| formula | symmetry | method | calculated band gap [eV] |
|---|---|---|---|
| CrRu3O8 | Cmmm | r²SCAN | 0.0 |